orthorhombic Zn3Pt2Ba (Cmcm) | r2SCAN | real part of the dielectric function at 633 nm -5.7 | imaginary relative permittivity (2nk) at 633 nm 18
Rb2KPb2F7 (C2/m) | r2SCAN | theoretical band gap E_g 4.21 eV
tetragonal InAg3Sr2Ge4 (P-4m2) | r2SCAN | nearest-neighbour Ag–Ge distance 2.57 Å | nearest-neighbour In–Ge distance 2.76 Å | nearest-neighbour Sr–Ag distance 3.35 Å
monoclinic V3Tl2Br8 (C2/m) | r²SCAN+U+rVV10 | conduction-band density-of-states effective mass 3.7 m_e | conduction-band effective DOS at 300 K 1.8e+20 cm^-3 | energy separation to the next conduction band of the same spin 0.01 eV | energy separation to the opposite-spin conduction band minimum 0.08 eV | hole effective mass 7.9 m_e | hole DOS mass m_dh 7.8 m_e
orthorhombic CuLaBaSe3 (Pnma) | r²SCAN+rVV10 | heat of formation -1.88 eV per atom
tetragonal Cu4ZrY5 (P4/mmm) | r2SCAN | resistivity–mean free path product along the worst axis 28.9 ×10⁻¹⁶ Ω m²
ScFeCoB2 (I-4m2) | r2SCAN | CIELAB lightness L* 79 | a* coordinate in CIELAB color space 3 | CIELAB yellow-blue coordinate b* 1 | colour coordinate C* (CIELAB) 3
tetragonal InAg9Mg2 (P4/mmm) | r2SCAN | average Bader charge of Mg 1.57 e | average Bader charge of Ag -0.40 e | average Bader charge of In 0.42 e
Pb2IrF8 (C2/m) | r2SCAN | nearest-neighbour Ir–F distance 1.91 Å | nearest-neighbour Pb–F distance 2.35 Å
tetragonal Ga4Cu3IrY2 (P-4m2) | r2SCAN | heat of formation -0.56 eV per atom
orthorhombic C4H4Br2O2 (Pbca) | r²SCAN+rVV10 | hole effective mass along a 4.7 m_e | m*_h,b 4.9 m_e | c-axis hole mass m_h,c 8.2 m_e
monoclinic Ga2Au2Cu3 (C2/m) | r2SCAN | hyperbolic spectral bandwidth Δ(ħω) 0.00 eV | mean ε2 over 800–2500 nm (interband only, no Drude term) 48